Computed values

- C15 GdNi2: GGA-PBEsol density of states within about 0.4 eV of the Fermi energy 0.699 states/eV per atom, spin polarization near EF -3.76 %, maximum site-projected spin moment 6.992 μ_B
- TiVW4N6 [#6], neutral Va_W (site 2 of 4), 24 atoms per supercell: r2SCAN+SOC density of states within about 0.4 eV of the Fermi energy 0.175 states/eV per atom